First-principles data

LAK run on Ca6S5Se (space group C2/m) (remark: doubtful: it includes the strain energy of another functional's geometry) finished: formation energy = -2.42 eV atom⁻¹
r2SCAN run on α-zinc diphosphide (space group P43212), +2% isotropic strain within the (001) plane finished: out-of-plane strain normal to (001) = -1.431 %
PBEsol run on Pt2IrCu3 (space group P4/mmm) finished: formation energy = 0.03 eV atom⁻¹
LDA run on LuSc3N4 (space group P4/mmm) finished: DOS within ~0.2 eV of EF = 0.044 states/eV per atom
HISS run on chalcopyrite CuAlS2 (space group I-42d) finished: computed band-gap energy = 3.63 eV; vs expt.: band gap = 3.49 eV (chalcopyrite)
r2SCAN run on Fr2AuCl5 (space group P4/mmm) (remark: doubtful: it relaxed to a cell whose proportions differ from the given one's by over 8%) finished: volume per atom = 36.9 Å3/atom
r2SCAN run on Al2PBi (space group I-42d), -1.5% uniaxial strain along [001] finished: computed minimum direct energy gap = 1.087 eV
PBEsol run on Ba2ZrTaO6 (space group Fm-3m) finished: volume per atom = 14.1 Å3/atom